Computed values

Q: What does hybrid DFT (HSE06) give for In<sub>3</sub>AuPd<sub>2</sub> (space group P-3m1, #164)?
A: The formation energy is -0.5 eV/atom.